Calculations on an inhibitor layer of aniline (bound by aniline → C6H6N* + H*, opening a bond of the surface) on SiO₂ (amorphous, dried, strained exposed Si, 1.4 free OH/nm²) (slab cell with a surface area of 1.45 nm²) with rev-vdW-DF2//r²SCAN+rVV10 (remark: r2SCAN+rVV10 missed its lab check on layers' densities and losses; one more molecule would fit; one patch of a glass that a learned potential made; sensitive to the site; the slab has a lower form) yield a reaction energy per added molecule (from 0.7 to 1.4 per nm²) of -1.52 eV and a reaction energy per added molecule (from 1.4 to 2.1 per nm²) of -0.91 eV. With optB88-vdW on rev-vdW-DF2 geometries, we obtain for an ordered monolayer of the sulfonic acid C12H26O3S (R-SO3H → RSO3* + H*, R = dodecyl, H* on a surface anion) on bare monoclinic HfO₂(001) substrate (remark: not checked against measurements; a small difference, which magnifies errors; at one density or more, includes a rearrangement of the surface) a reaction energy per added molecule (on going from 2.53 to 3.79 per nm², negative if favourable) of -4.3 eV. Calculations on an inhibitor layer of butyltrihydroxysilane (bound by Si(nBu)(OH)3 → SiC4H11O3* + ½ H2) on clean copper (111) surface (slab cell with a surface area of 1.48 nm²) with r²SCAN+rVV10 (remark: this method missed its lab check on layers' densities and losses) yield a reaction energy per added molecule (from 0 to 0.7 per nm²) of -1.20 eV, a reaction energy per added molecule (from 0.7 to 1.3 per nm²) of -1.46 eV, a reaction energy per added molecule (from 1.3 to 2 per nm²) of -1.63 eV, a reaction energy per added molecule (from 2 to 2.7 per nm²) of -1.28 eV, a reaction energy per added molecule (from 2.7 to 3.4 per nm²) of -1.64 eV and a reaction energy per added molecule (from 3.4 to 4 per nm²) of -1.44 eV. Calculations on an ordered monolayer of the alkyne C8H6 (R-C≡CH → RCC* + ½ H2, R = phenyl) on bare W(110) with optB88-vdW on rev-vdW-DF2 geometries (remark: not checked against measurements; a small difference, which magnifies errors) yield a reaction energy per added molecule (on going from 3.54 to 4.04 per nm², negative if favourable) of -3.5 eV and a reaction energy per added molecule (on going from 4.04 to 4.72 per nm², negative if favourable) of -3.5 eV. With optB88-vdW//r²SCAN+rVV10, we obtain for an inhibitor layer of pyridine (bound by pyridine → pyridine*) on clean ruthenium (0001) surface (slab cell with a surface area of 1.57 nm²) (remark: r2SCAN+rVV10 missed its lab check on layers' densities and losses) a reaction energy per added molecule (from 0 to 0.6 per nm²) of -2.21 eV, a reaction energy per added molecule (from 0.6 to 1.3 per nm²) of -2.08 eV, a reaction energy per added molecule (from 1.3 to 1.9 per nm²) of -1.83 eV, a reaction energy per added molecule (from 1.9 to 2.5 per nm²) of -1.74 eV and a reaction energy per added molecule (from 2.5 to 3.2 per nm²) of 0.00 eV. Calculations on an inhibitor layer of benzotriazole (bound by benzotriazole → C6H5N3*) on bare Mo(110) (1.54 nm² cell) with RPBE//r²SCAN+rVV10 (remark: r2SCAN+rVV10 missed its lab check on layers' densities and losses; sensitive to the site) yield a reaction energy per added molecule (from 0 to 0.7 per nm²) of -3.33 eV, a reaction energy per added molecule (from 0.7 to 1.3 per nm²) of -2.99 eV, a reaction energy per added molecule (from 1.3 to 2 per nm²) of -2.72 eV and a reaction energy per added molecule (from 2 to 2.6 per nm²) of -0.28 eV. Calculations on an ordered monolayer of the carboxylic acid C11H5F17O2 (R-COOH → RCOO* + H*, R = 1H,1H,2H,2H-perfluorodecyl, H* on a surface anion) on bare α-Al₂O₃(0001) slab with r²SCAN+rVV10 on rev-vdW-DF2 geometries (remark: not checked against measurements; a small difference, which magnifies errors; at one density or more, a surface atom has sunk, which raises the work function, and another form may be as low) yield a reaction energy per added molecule (on going from 2.04 to 2.56 per nm², negative if favourable) of -2.3 eV. With rev-vdW-DF2//r²SCAN+rVV10, we obtain for an inhibitor layer of acetic acid (bound by AcOH → C2H3O2* + ½ H2) on bare TiN(100) surface (slab cell with a surface area of 1.78 nm²) (remark: r2SCAN+rVV10 missed its lab check on layers' densities and losses) a reaction energy per added molecule (from 3.9 to 4.5 per nm²) of -2.24 eV, a reaction energy per added molecule (from 4.5 to 5 per nm²) of -2.25 eV, a reaction energy per added molecule (from 5 to 5.6 per nm²) of -2.24 eV and a reaction energy per added molecule (from 5.6 to 6.2 per nm²) of 0.72 eV.